Computed values

A disordered solid solution of SrCr0.75Mo0.25O4 in #88 was studied in HSE06, where its energy of the lowest conduction band near the k-point (0.35, 0.54, 0) above the valence-band top equals 4.26 eV.

Within HSE06, a random alloy of Hf0.1Ti0.9S3 in P21/m is found to have an energy of the lowest conduction band near the k-point (0.2, 0, −0.05) above the valence-band top of 1.39 eV, an energy gap to the conduction band edge at the zone-boundary point k = (0.5, 0, −0.5) of 1.47 eV and an energy gap to the conduction band edge at the zone-boundary point k = (0.5, 0, 0) of 1.57 eV.

Within HSE06, a disordered solid solution of B0.031Ga0.969P in #216 is found to have a band gap from the valence band maximum to the conduction band edge at L of 2.52 eV.

Within HSE06, a disordered solid solution of Zn0.35Mg0.65WO4 in #13 is found to have an energy of the lowest conduction band near the k-point (0.26, 0.36, −0.25) above the valence-band top of 4.92 eV, a band gap to the lowest conduction state at the zone centre (Γ) of 5.00 eV, an energy of the lowest conduction band near the k-point (0.4, 0.29, 0.11) above the valence-band top of 5.01 eV and an energy of the lowest conduction band near the k-point (0.24, 0.5, 0.39) above the valence-band top of 5.06 eV.

A disordered solid solution of IrP2.25As0.75 in #204 was studied in HSE06, where its band gap from the valence band maximum to the conduction band edge at P equals 0.98 eV and its band gap from the valence band maximum to the conduction band edge at H equals 1.09 eV.